We ran DFT-r2SCAN on antisite Ga on the Zn sublattice in InGaZnO₄ in No. 10 (Ga and Zn ordered in rows, charge +1, atom: Ga with 5 O at 1.87 to 2.25 Å, part of the defect) and found that its Bader charge of Ga (ground state) is 1.93 e and its change in the Bader charge of Ga (from the perfect crystal) is 0.00 e.